Simulation summary

Calculations on the (11-1) ZnTeO₄ surface (P2/c) with r2SCAN meta-GGA yield a surface formation energy of 0.85 J m⁻². With HSE06 hybrid DFT, we obtain for Cs2InBr3F2 (P4/mmm) a calculated electronic band gap of 4.02 eV. With r2SCAN meta-GGA, we obtain for the (100) surface of Li2PO2N (Cmc21) a valence band maximum below the vacuum level of 5.30 eV. With HSE06 hybrid DFT, we obtain for Au₃InO₆ (C2/m) a calculated minimum direct band gap of 1.72 eV.